Simulation summary

Formula	Space group	Functional	ΔHf [eV per atom]
CsAu	Cmcm	r²SCAN+rVV10	-0.32
Ba8HfSn7O24	P4/mmm	r2SCAN meta-GGA	-2.62